Simulation summary

Within MACE-MPA-0 (machine-learned potential), Na2MgCd [P63/mmc] (+4.5% uniaxial strain along [1-100]) is found to have a volume per atom of 29.4 Å^3/atom.
O16Pb3Sn9 [#21] was studied in MACE-MPA-0 (machine-learned potential), where its volume per atom equals 18.4 Å^3/atom.
Within PBEsol, ordered AlP0.25As0.75 [#25] (under biaxial strain of +1% in the (001) plane) is found to have a volume per atom of 22.5 Å^3/atom.
Ca2SrTi3O9 [Amm2] was studied in r²SCAN, where its volume per atom equals 11.7 Å^3/atom.